one Ar atom on free-standing monolayer h-BN with a ten-atom hole (two fused rings) whose 8 rim atoms each carry one H, the relaxed defect's two sides differ, and one is called the upper; r2SCAN+rVV10; vibrational zero-point correction to the saddle-point energy for permeation, measured from the free gas: 0.016 eV
isolated N2 molecule on defect-free, free-standing hexagonal bilayer SiO2; r2SCAN+rVV10; vibrational zero-point correction to the saddle-point energy for permeation, measured from the free gas: 0.057 eV
one Ne atom on free-standing pristine monolayer 1H-WSe2; r2SCAN+rVV10; vibrational zero-point correction to the saddle-point energy for permeation, measured from the free gas: 0.053 eV
one CO molecule + free-standing holey graphene (ten-atom vacancy of two fused rings, 8 rim atoms each decorated with a single H); r2SCAN+rVV10; vibrational zero-point correction to the saddle-point energy for permeation, measured from the free gas: 0.025 eV
one CH4 molecule on free-standing monolayer h-BN with a ten-atom hole (two fused rings) whose 8 rim atoms each carry one H, the relaxed defect's two sides differ, and one is called the upper; r2SCAN+rVV10; vibrational zero-point correction to the saddle-point energy for permeation, measured from the free gas: 0.062 eV
one He atom on free-standing pristine monolayer 1T-PtSe2; r2SCAN+rVV10 (remark: bonds of the sheet break open); vibrational zero-point correction to the saddle-point energy for permeation, measured from the free gas: 0.092 eV